Crystal  Space group  Case  Theory  Remark  Result
Bi3 Sb1 Te6  -  Mg substituting for Bi (MgBi) (site 2 of 3) in a sheet, site fraction 1/6  r²SCAN  doubtful  electron work function 5.35 eV
Bi3SbSeTe5  Cm  sheet, 2 layers  HSEsol  doubtful  conduction band minimum below the vacuum level 4.69 eV
Br1 Cs3 I2  #65  (100) surface, 12.6 Å thick film  PW91  -  conduction band minimum below the vacuum level 1.48 eV
Ag2CuAl2  -  (001) film, about 9 Å thick ({110} on the underlying tetragonal axes), with Ni for the outermost Ag  optB88-vdW  -  density of states N(E) averaged over approximately E<sub>F</sub> ± 0.2 eV 0.369 states/eV per atom
Fe1 Ni1 Pt1  #156  Co substituting for Fe (CoFe), -1% equibiaxial strain parallel to (0001), Co doping level 25%  GGA-PBE  -  lattice parameter a 2.647 Å; unit cell dimension c 6.384 Å; mean dopant–neighbour distance over the 12 closest atoms 2.609 Å; relative variation of the volume per atom -0.365 %
Ga1 Mn3  #194  -  DFT-LDA  -  volume per atom 11.0 Å^3/atom
gamma-TiCu  -  (001) surface, 11.8 Å thick film  GGA-PBE  -  electron work function 4.15 eV
Ga2Al2C3  R-3m  (11-20) surface, 6.7 Å film  PBE+D3(BJ)  -  IP 4.78 eV
Al12 Mg16 Sc1  #217  In substituting for Mg (InMg) (16-fold site), site fraction 1/16  r²SCAN  -  ΔE<sub>sub</sub> 0.19 eV
S2 Se2 Sn1 Ta1  #6  sheet, 1 layer thick  r²SCAN+D3(BJ)  -  average nearest-neighbor distance ⟨d<sub>NN</sub>⟩ 2.523 Å; out-of-plane distance between the outermost atoms 2.980 Å; lattice parameter a 3.624 Å; lattice constant b 6.643 Å
C6 Ge1 Pb1 Si6 Sn2  #6  sheet, 2-layer  rVV10  -  cleaving energy 0.43 J m-2
W3MoSSe7  P3m1  neutral Se vacancy (site 4 of 7), 36-atom cell  PBE+D3(BJ)  -  calculated widest band gap in the vicinity of the Fermi level 0.465 eV; calculated E<sub>LUMO</sub> − E<sub>HOMO</sub> 0.465 eV